Calculated properties

Formula  Symmetry  Case  Theory  Remark  Result
BaNb4O6 (barium niobium oxide)  P4/mmm, #123  r2SCAN-relaxed structure  r2SCAN + SOC + Boltzmann transport with a constant relaxation time  the same calculation in r2SCAN missed its lab check on Hall coefficients for a constant mean free path  ordinary weak-field Hall coefficient at 295 K (negative if electron-like) (field along a) -3.75 ×10⁻¹⁰ m³/C; ordinary weak-field Hall coefficient at 295 K (negative if electron-like) (field along c) 0.344 ×10⁻¹⁰ m³/C; ordinary weak-field Hall coefficient at 295 K (negative if electron-like) (averaged over directions) -2.38 ×10⁻¹⁰ m³/C
isolated slab with 6 metal-atom layers built from bulk ferroelectric Pca21 HfO2 in the (001) orientation  -  polar axis along c, under -3% biaxial strain, clean surfaces labeled by the as-cut polarization  HSE06 on r2SCAN+rVV10 geometries  not checked against measurements; the film left that phase as it relaxed, and what it became depends on the search  excess energy per surface area (mean of both faces, relative to the equally strained crystal) 1.421 J/m²; energy relative to the bulk monoclinic (P21/c) phase without strain 540.5 meV per cation; vacuum level at the polarization's positive face minus that at its negative face -0.02 eV